{"formula": "CaCrO4", "sg": "I41/amd", "xc": "DFT-HSE06", "high-frequency dielectric constant ε∞": 3.26, "index of refraction": 1.81, "birefringence": 0.098, "electronic zero-frequency reflectivity R(0)": 0.082, "electronic polarizability [Å³ per formula unit]": 8.38}
{"formula": "InBi3Se6", "sg": "Cmc21, no. 36", "xc": "r2SCAN and r2SCAN+rVV10", "high-frequency dielectric constant ε∞": 14.7, "ε0 − ε∞": 116, "index of refraction": 3.84, "birefringence": 0.247, "electronic zero-frequency reflectivity R(0)": 0.344, "electronic polarizability [Å³ per formula unit]": 55.9}
{"formula": "Bi6TiO16P2", "sg": "C2, no. 5", "xc": "DFT-r2SCAN", "high-frequency dielectric constant ε∞": 4.94, "ε0 − ε∞": 31.8, "index of refraction": 2.22, "birefringence": 0.086, "electronic zero-frequency reflectivity R(0)": 0.144, "electronic polarizability [Å³ per formula unit]": 46.8}
{"formula": "Ca3BN3", "sg": "P4/mmm, no. 123", "xc": "DFT-r2SCAN", "high-frequency dielectric constant ε∞": 4.88, "ε0 − ε∞": 10.8, "index of refraction": 2.21, "birefringence": 0.364, "electronic zero-frequency reflectivity R(0)": 0.142, "electronic polarizability [Å³ per formula unit]": 13.7}
{"formula": "olivine-type SnMg2Se4", "xc": "r2SCAN and r2SCAN+rVV10", "high-frequency dielectric constant ε∞": 6.18, "ε0 − ε∞": 4.93, "index of refraction": 2.49, "birefringence": 0.236, "electronic zero-frequency reflectivity R(0)": 0.182, "electronic polarizability [Å³ per formula unit]": 26.4}
{"formula": "TaCr3Ag2S8", "sg": "R-3m, no. 166", "xc": "DFT-HSE06", "high-frequency dielectric constant ε∞": 9.72, "index of refraction": 3.12, "birefringence": 0.123, "electronic zero-frequency reflectivity R(0)": 0.265, "electronic polarizability [Å³ per formula unit]": 48.0}
{"formula": "wilhelmkleinite (ZnFe2As2O10H2)", "xc": "r2SCAN+U and HSE06", "high-frequency dielectric constant ε∞": 3.61, "ε0 − ε∞": 6.60, "index of refraction": 1.90, "birefringence": 0.037, "electronic zero-frequency reflectivity R(0)": 0.096, "electronic polarizability [Å³ per formula unit]": 20.9, "lab value": "ZnFe2As2O10H2 (phase not stated): refractive index = 1.94 (at 589 nm, only one index listed)"}
{"formula": "BiInAl2S6", "sg": "C2/c", "xc": "DFT-r2SCAN", "high-frequency dielectric constant ε∞": 6.74, "ε0 − ε∞": 9.46, "index of refraction": 2.60, "birefringence": 0.117, "electronic zero-frequency reflectivity R(0)": 0.197, "electronic polarizability [Å³ per formula unit]": 36.2}
{"formula": "barium chlorate (Ba(ClO3)2)", "sg": "Fdd2, no. 43", "xc": "DFT-HSE06", "high-frequency dielectric constant ε∞": 2.45, "index of refraction": 1.57, "birefringence": 0.056, "electronic zero-frequency reflectivity R(0)": 0.049, "electronic polarizability [Å³ per formula unit]": 11.9}
{"formula": "Mo2Si4O23P4", "sg": "P-1, no. 2", "xc": "DFT-HSE06", "high-frequency dielectric constant ε∞": 2.58, "index of refraction": 1.61, "birefringence": 0.084, "electronic zero-frequency reflectivity R(0)": 0.054, "electronic polarizability [Å³ per formula unit]": 37.6}
{"formula": "ThSiO4", "sg": "P21/c", "xc": "DFT-r2SCAN", "high-frequency dielectric constant ε∞": 3.79, "ε0 − ε∞": 13.7, "index of refraction": 1.95, "birefringence": 0.017, "electronic zero-frequency reflectivity R(0)": 0.103, "electronic polarizability [Å³ per formula unit]": 8.58, "lab value": "refractive index = 1.9 (huttonite (monazite type), single crystal, at 589 nm, mean index, natural mineral)"}
{"formula": "Ca2CrRuO6", "sg": "P21/c", "xc": "DFT-HSE06", "high-frequency dielectric constant ε∞": 6.32, "index of refraction": 2.51, "birefringence": 0.033, "electronic zero-frequency reflectivity R(0)": 0.186, "electronic polarizability [Å³ per formula unit]": 16.9}